First-principles data

Formula  Symmetry  Theory  Remark  Calculated bandgap energy [eV]  lab value
rhombohedral TlNdSe2  R-3m  HSE06+D3  4f levels left out  1.4  -
monoclinic GaAs3O9  P2_1/c  r2SCAN  -  3.5  -
tetragonal LiMg2BeGa3Te8  P-4  HSE06  -  2.3  -
triclinic Li18Cd11In2Sn9S39  P1  HSE06  -  2.2  -
orthorhombic Cd3Te2Cl2  Amm2  r2SCAN+rVV10  -  1.5  -
rhombohedral Cd2RuCl6  R-3  HSE06  -  3.1  -
CaCd2BeTe4  I-4  HSE06  -  2.4  -
tetragonal Cu4TiS4  I-42m  HSE06  -  2.5  -
cubic ZrSe2  Fd-3m  HSE06  -  0.7  ZrSe2 (C6 (CdI2 type), P-3m1): optical gap 1.2 eV (298 K)
Rb2SiO3  Cmcm  HSE06  -  5.1  -
monoclinic CaGeAs  P2_1/c  HSE06  -  0.0  -
orthorhombic Mg7Zn3O10  Cmmm  HSE06  -  4.1  -